According to rev-vdW-DF2, atomic O adsorbed on Si-terminated Mo3Si(110) precovered with 3.0 CO per nm² (1.35 nm² cell) has a smallest bond length between O of the adsorbate and Si of the surface of 1.69 angstrom and a smallest bond length between O of the adsorbate and Mo of the surface of 2.15 angstrom.